formula, case, method, remark, result
"bare NiSi(010), in the setting Pnma, whose b is the shortest axis", "surface Ni atom (bonded to 4 Si, and to Cl of the adsorbate; 0.1 Å above the adsorbate-free surface's top heavy atom; one of 2 alike) beside intact adsorbed MoCl5, coverage 0.89 per nm²", PBEsol ΔSCF on r2SCAN+rVV10 geometries, "its lab check passed, but had no case like this; the thin slab distorts; the surface is metastable, as it has a lower form; partly dissociated, with a bond stretched by over 18%; its calibration, in a metal, may not carry over; at best metastable, as a reacted form is lower", Ni 2p3/2 core-electron binding energy (CEBE) from EF on a scale anchored to one measured line 852.81 eV
bare NiAl(110), "surface Ni atom (bonded to H, 6 Al and 4 Ni, and to Si of the adsorbate; level with the adsorbate-free surface's top heavy atom; one of 2 alike) beside reacted trisilylamine (split into H7NSi3 (on Al and Ni) and 2 × H (on Ni)), coverage 1.08 per nm²", r2SCAN ΔSCF on r2SCAN+rVV10 geometries, "its lab check passed, but had no case like this; other products may be lower", "Ni 2p3/2 core-electron binding energy (CEBE) from EF on a scale anchored to one measured line 853.14 eV; XPS chemical shift of Ni 2p3/2 from the substrate component 0.27 eV; Ni 2p3/2 core-level shift excluding final-state screening, relative to the same line of the substrate 0.32 eV; ΔBE_final(Ni 2p3/2) vs. substrate peak -0.05 eV"